Calculated properties

formula & symmetry & system & functional & remark & result \\
\hline
Bi1 K3 Mg2 O6 & C2/m, No. 12 & - & MACE-MPA-0 (machine-learned potential) & - & lowest optical phonon at the zone centre (negative if imaginary) 99.61 cm⁻¹ \\
Al1 Ir1 Ta1 Ti1 & F-43m, No. 216 & - & DFT (r2SCAN) & not the ground state & lowest optical phonon at the zone centre (negative if imaginary) 145.8 cm⁻¹ \\
H4 Pd1 Sr1 & Immm, No. 71 & under +3% shear between [001] and [100] & DFT-PBEsol & - & lowest optical phonon at the zone centre (negative if imaginary) 109.0 cm⁻¹; mean electronic relative permittivity 5.865; long-wavelength refractive index (mean over directions) 2.422 \\
Cu1 La2 P1 S5 & Ima2, No. 46 & - & hybrid DFT (HSE06) & - & lowest optical phonon at the zone centre (negative if imaginary) -52.85 cm⁻¹ \\
Pd1 Pt1 W1 & Cmcm, No. 63 & - & PET-OMat-S (machine-learned potential) & - & lowest optical phonon at the zone centre (negative if imaginary) 71.81 cm⁻¹ \\
Al4 Ga2 N3 P3 & P3m1, No. 156 & - & DFT (r2SCAN) & - & lowest optical phonon at the zone centre (negative if imaginary) 58.87 cm⁻¹ \\
Sn1 Ti2 & I4/mmm, No. 139 & - & HISS & - & lowest optical phonon at the zone centre (negative if imaginary) 187.6 cm⁻¹ \\
Ta2NbGe6 & C222 & - & SevenNet-l3i5 (machine-learned potential) & - & lowest optical phonon at the zone centre (negative if imaginary) 107.4 cm⁻¹ \\